Simulation summary

formula, space group, functional, remark, energy relative to the composition-weighted average of RuCo2Ni3Al6 and RuCo2Rh3Al6 in their Pmm2 forms [meV per atom]
Al6RhNi2Co2Ru, #25, SCAN, doubtful: it includes the strain energy of another functional's geometry, 2.468